wurtzite GaN (space group P63mc), interstitial Ta, charge +3, atom: Ta with 5 N at 1.97 to 2.72 Å and 1 Ga at 2.42 Å, part of the defect | PBEsol ΔSCF on r2SCAN geometries (remark: such values missed their lab check, which had only other elements; metastable, as the same atoms form a lower defect; the frozen core may make Ta's shifts 10 to 20% too large) | Ta 4f core-level binding energy shift relative to substitutional Ta on the Ga site in charge state +2 -0.30 eV
amorphous HfO2 between TaN(001) electrodes with 4.8 more O per nm², Ta atom (bonded to 5 N at 2.17 to 2.27 Å and 1 Ta at 2.85 Å; 2.1 Å from the defect's centre; 4.5 Å into the electrode from the electrode's other outer plane) at an N vacancy (4.4 Å into the electrode from the electrode's outer plane) in a stack | r2SCAN ΔSCF (remark: atoms' shifts narrowly missed their lab check; one small model of the interface; the stack has a lower, rebuilt form) | Ta 4f CLS vs. the same atom with the defect absent -0.57 eV
monoclinic ZrO2, N substitutional on O complexed with a Ta substitutional on Zr, charge 0, on the O site with 4 Zr at 2.15 to 2.27 Å, atom: Ta with 1 N at 1.98 Å and 6 O at 1.98 to 2.23 Å, part of the defect | r2SCAN ΔSCF (remark: such values missed their lab check, which had only other elements; the frozen core may make Ta's shifts 10 to 20% too large) | Ta 4f core-level binding energy shift relative to substitutional Ta on the Zr site in charge state +1 -0.82 eV | initial-state component of the Ta 4f XPS chemical shift, referenced to tantalum substituting for zirconium in the +1 charge state -0.69 eV | final-state component of the Ta 4f CLS (vs. Ta_Zr with q = +1) -0.13 eV